Crystal  Space group  Case  Method  Remark  Result
La4Pb2O  I4/mmm  on the lattice of La4Sn2O  vdW-DF  doubtful: the average over energy may be far from the value at the Fermi level itself, and can even change the other way  electronic density of states near the Fermi level (within about 0.2 eV) 1.247 states/eV per atom
tetragonal Mn2SnSe4  I-42m, #121  using the Mn2GeSe4 cell parameters  DD-r2SCANH  -  theoretical lowest direct bandgap 1.567 eV; largest single-site spin moment (m_max) 4.237 μ_B
cubic Cr3Co  Pm-3n, #223  +0.8% uniaxial strain parallel to [001]  r²SCAN  -  electronic density of states near the Fermi level (within about 0.2 eV) 0.813 states/eV per atom; spin polarization near the Fermi level 8.49 %; largest single-site spin moment (m_max) 1.478 μ_B
Mn5Co6Ge  Immm  -2% uniaxial strain along [001]  GGA-PBEsol  -  V/N 11 Å³/atom